Simulation summary

We ran HSE06 on Cs₆SF₄ [No. 63] and found that its calculated E_g (direct) is 3.21 eV and its calculated electronic band gap E_g with SOC included is 3.19 eV.
When Sr₂PbPuO₆ [No. 14] is calculated with HSE06, the calculated E_g (direct) is 1.99 eV.
When C₂₆H₂₄Br₂CoN₄O₈ [No. 2] is calculated with r2SCAN+rVV10, the calculated E_g (direct) is 1.73 eV.
We ran HSE06 on AlVO₄ [No. 2] and found that its calculated E_g (direct) is 4.75 eV and its calculated electronic band gap E_g with SOC included is 4.72 eV.
We ran HSE06 on CdIn₄Sb₄S [No. 160] and found that its calculated E_g (direct) is 0.29 eV and its calculated electronic band gap E_g with SOC included is 0.00 eV.
When Bi₄Al₇CrO₁₈ [No. 3] is calculated with HSE06, the calculated E_g (direct) is 3.68 eV and the calculated electronic band gap E_g with SOC included is 3.46 eV.
When K₂CeUTe₄ [No. 10] is calculated with HSE06, the calculated E_g (direct) is 1.11 eV.
We ran HSE06 on C₉H₂₀Cl₂N₂O₅Pt [No. 2] and found that its calculated E_g (direct) is 4.13 eV, its calculated electronic band gap E_g with SOC included is 4.10 eV and its calculated SOC-corrected minimum direct gap is 4.11 eV.
When RaHoAgS₃ [No. 12] is calculated with r2SCAN+rVV10 (remark: 4f levels left out), the calculated E_g (direct) is 1.39 eV, the calculated electronic band gap E_g with SOC included is 1.32 eV and the calculated SOC-corrected minimum direct gap is 1.37 eV.
When Cs₂H₂As₂O₇ [No. 15] is calculated with HSE06, the calculated E_g (direct) is 5.78 eV and the calculated electronic band gap E_g with SOC included is 5.78 eV.
When Rb₂UAs₂S₆ [No. 12] is calculated with HSE06, the calculated E_g (direct) is 1.96 eV, the calculated electronic band gap E_g with SOC included is 1.59 eV and the calculated SOC-corrected minimum direct gap is 1.72 eV.
When CaCuScTe₂S [No. 63] is calculated with HSE06, the calculated E_g (direct) is 1.39 eV, the calculated electronic band gap E_g with SOC included is 0.80 eV and the calculated SOC-corrected minimum direct gap is 1.22 eV.
When ordered CaSe₀.₂₅S₀.₇₅ [No. 13] is calculated with HSE06, the calculated E_g (direct) is 3.25 eV and the calculated electronic band gap E_g with SOC included is 3.19 eV.
When C₁₂H₁₂ClCuN₄O₄S₄ [No. 2] is calculated with HSE06, the calculated E_g (direct) is 3.23 eV and the calculated electronic band gap E_g with SOC included is 3.17 eV.
When CsNiInCl₆ [No. 149] is calculated with HSE06, the calculated E_g (direct) is 5.00 eV.
We ran HSE06 on HfV₂MoO₆ [No. 146] and found that its calculated E_g (direct) is 2.07 eV.
When Na₂UB₂O₇ [No. 15] is calculated with HSE06, the calculated E_g (direct) is 4.06 eV, the calculated electronic band gap E_g with SOC included is 3.88 eV and the calculated SOC-corrected minimum direct gap is 3.88 eV.
We ran HSE06 on PbNpBO6 [C2] and found that its calculated E_g (direct) is 2.07 eV, its calculated electronic band gap E_g with SOC included is 1.76 eV and its calculated SOC-corrected minimum direct gap is 1.84 eV.
When Tl₃PO₄ [No. 173] is calculated with HSE06, the calculated E_g (direct) is 3.64 eV, the calculated electronic band gap E_g with SOC included is 3.28 eV and the calculated SOC-corrected minimum direct gap is 3.56 eV.
When ordered Ba₀.₅Ca₀.₅ZrO₃ [No. 123] is calculated with HSE06, the calculated E_g (direct) is 5.17 eV and the calculated electronic band gap E_g with SOC included is 4.75 eV.
When Tl₃UPu₃Te₈ [No. 166] is calculated with HSE06, the calculated E_g (direct) is 1.24 eV.
When K2Pd(SCN)4 [P21/c] is calculated with HSE06, the calculated E_g (direct) is 2.91 eV and the calculated electronic band gap E_g with SOC included is 2.86 eV.
When FrClF₄ [No. 71] is calculated with r2SCAN, the calculated E_g (direct) is 4.05 eV, the calculated electronic band gap E_g with SOC included is 4.03 eV and the calculated SOC-corrected minimum direct gap is 4.03 eV.
We ran HSE06 on Am₂(CO₃)₂(C₂O₄)·2H₂O [No. 38] and found that its calculated E_g (direct) is 3.43 eV.